With PBEsol+D3(BJ), we obtain for a Ga(Mg) center (site 2 of 3) in magnesium tin oxide MgSnO2 (space group Pm) (1 in 6) (remark: doubtful: it includes the strain energy of another functional's geometry) a substitution energy of 3.12 eV.

With CHGNet 0.3.0 (machine-learned potential), we obtain for MgZn3O4 (space group Amm2) a cell volume per atom of 12.9 Å³/atom.

With LDA, we obtain for ZrGe2SiO8 (space group C2/m) a cell parameter a of 8.682 Å, a lattice constant b of 5.910 Å and a lattice parameter c of 4.446 Å.

With HSE06@PBE, we obtain for monoclinic AlNbO4(1 0 0) (17.4 Å film) an EA of 3.72 eV.